First-principles data

When Al3Ge2As3 [R3m, #160] is calculated with r²SCAN, the G is 47 GPa and the Young's modulus of elasticity is 116 GPa.
We ran r²SCAN+U on ZnCoAl4O8 [F-43m] and found that its G is 105 GPa and its Young's modulus of elasticity is 270 GPa.
We ran r²SCAN on TlCuZnI4 [I222, #23] and found that its G is 8 GPa and its Young's modulus of elasticity is 19 GPa.
We ran r²SCAN on BaCaTl6 [P4/mmm] and found that its G is 15 GPa and its Young's modulus of elasticity is 40 GPa.
We ran r²SCAN+rVV10 on Heusler Fe2TiSn [Fm-3m] and found that its G is 78 GPa and its Young's modulus of elasticity is 196 GPa.
We ran r²SCAN on NaCoPtO4 [Pnma] and found that its G is 86 GPa and its Young's modulus of elasticity is 220 GPa.
We ran r²SCAN on FeNiAl2 [Pmmm, #47] and found that its G is 78 GPa and its Young's modulus of elasticity is 198 GPa.
We ran r²SCAN on Hf3NiGe3 [C2/m, #12] and found that its G is 80 GPa and its Young's modulus of elasticity is 205 GPa.
We ran r²SCAN on Sr2VMoO6 [P4/mmm, #123] and found that its G is 103 GPa and its Young's modulus of elasticity is 263 GPa.
We ran PBEsol on Y4BS3 [I4/mmm, #139] and found that its G is 66 GPa and its Young's modulus of elasticity is 162 GPa.
We ran r²SCAN on Pb3Lu2O6 [R-3c, #167] and found that its G is 23 GPa and its Young's modulus of elasticity is 62 GPa.
We ran r²SCAN on Hg3Be4Te7 [C2, #5] and found that its G is 27 GPa and its Young's modulus of elasticity is 68 GPa.